Computed values

[vdW-DF3-opt2] AlSbSe2Te (space group P3m1): calculated band gap = 0.00 eV
[GGA-PBEsol] GaAlCu2Y (space group I4mm), at 5 GPa: change in volume = -4.410 %
[HSE06] SnAlLiSc (space group Pmmm): lowest optical phonon at the zone centre (negative if imaginary) = 138.9 cm⁻¹
[PET-OMat-S (machine-learned potential)] La2DyAg (space group I4/mmm): formation energy = -0.14 eV per atom
[HSE06] MoNb2O8 (space group Cmm2), (001) in-plane biaxial strain of +2% (remark: doubtful: two programs disagree under PBEsol): energy relative to the unstrained cell = 16.61 meV/atom
[r2SCANh] NbLi3S2Se2 (space group Cmm2), ε_biax = +1.6% in the (100) plane, all other strains zero: calculated smallest direct gap = 3.738 eV
[r2SCAN+D3(BJ)] C12H14N4O6Zn (space group P-1): formation energy = -0.46 eV per atom
[PBE0] AcLaTl2Te3Se (space group C2/m): calculated band gap = 2.46 eV